Q: What does HSE06 give for a near-interface Si dangling-bond defect backed by one Si and two O in SiO2 on Si(110) (1.4 Å into the amorphous SiO2 from interface 1, total charge 0, reaction: Si• + H2O → Si-OH + H) (remark: one path at one site in one model; the released atom ends up bonded, not free; an end point may not be fully relaxed; more than one step, with one saddle converged; not checked against measurements)?
A: The energy of the transition state relative to the neutral dangling bond alone and H2O in the gas is 0.43 eV.